Na3HF2 (Immm), +0.8% uniaxial strain along [001]
functional: GW (G0W0@r²SCAN)
calculated lowest direct bandgap: 9.271 eV

VB2F8 (C2/m)
functional: LDA+U
magnetic moment: 0.27 μB/atom

bismite (Bi2O3), at 5 GPa
functional: SCAN+rVV10
calculated bandgap energy: 2.38 eV
lab value: Bi2O3 (α, monoclinic, P21/c) at ambient pressure: band gap 2.85 eV

VPd2Au (P4/mmm)
functional: SevenNet-l3i5 (machine-learned potential)
lowest zone-center optical phonon frequency (negative if imaginary): 66.96 cm⁻¹